Q: What does HSE06 give for the N vacancy in C14H8Cu2N6O (C2/c, #15) (frac. coords [0.13, 0.18, 0.13], Wyckoff symbol 8f)?
A: The transition level above valence band (0/-1) is 0.93 eV and the transition level below conduction band (0/-1) is 0.91 eV.

Task: estimate the r2SCAN with HSE06 band edges result for Al replacing C in Y4C7 (P2_1/c, #14) (crystallographic site 2a located at 0, 0, 0) (remark: further charges may be stable).
Answer: transition level above valence band (+3/+2) 0.25 eV, transition level below conduction band (+3/+2) 0.05 eV, transition level above valence band (+2/+1) 0.28 eV and transition level below conduction band (+2/+1) 0.02 eV

Task: estimate the r2SCAN with HSE06 band edges result for Cl replacing O in Si5O(PO4)6 (R-3, #148) (frac. coords [0.06, 0.21, 0.96], Wyckoff symbol 18f) (remark: further charges may be stable).
Answer: transition level above valence band (+1/-1) 4.36 eV and transition level below conduction band (+1/-1) 3.49 eV

Q: What does HSE06 give for interstitial H in BaGe2O5 (Cmce)?
A: The transition level above valence band (+1/0) is 3.88 eV and the transition level below conduction band (+1/0) is 0.02 eV.

Task: estimate the r2SCAN with HSE06 band edges result for Ag vacancy in Ag7PS6 (P213) (site 12b at 0.02 0.35 0.32).
Answer: transition level above valence band (0/-1) 0.12 eV and transition level below conduction band (0/-1) 1.85 eV

Q: What does r2SCAN with HSE06 band edges give for Li replacing Zn in AgZn3InS5 (P1, #1) (crystallographic site 1a located at 0.5, 0.34, 0.01) (remark: further charges may be stable)?
A: The transition level above valence band (0/-1) is 0.26 eV and the transition level below conduction band (0/-1) is 2.15 eV.

Q: What does r2SCAN with HSE06 band edges give for H at an interstitial site in β-AgBiSe2?
A: The transition level above valence band (+1/0) is 0.72 eV and the transition level below conduction band (+1/0) is 0.00 eV.

Q: What does r2SCAN give for a defect pair of Mg replacing Ti and Nb replacing Ti in anatase (TiO2) (remark: the host may rearrange around Mg_Ti–Nb_Ti(+1))?
A: The transition level above valence band (+1/-1) is 0.23 eV.